Computed values

- C8H6CuN8 (#15): r2SCAN+rVV10 average Bader volume of Cu 9.3 Å^3, average Bader volume of C 10.2 Å^3, average Bader volume of N 19.6 Å^3, average Bader volume of H 3.9 Å^3
- Cu4IrY (#216): r2SCAN meta-GGA average Bader volume of Y 13.1 Å^3, average Bader volume of Ir 21.9 Å^3, average Bader volume of Cu 12.3 Å^3